Computed values

## alpha-gallium oxide (R-3c), arsenic at the gallium position, charge state +2
r2SCAN results
distance from As to O (the 3 nearest O): 1.81 Å
stretching force constant between As and O (the 3 nearest O): 10.1 eV/Å²
distance from As to O (the 4th to 6th nearest O): 1.91 Å
stretching force constant between As and O (the 4th to 6th nearest O): 3.5 eV/Å²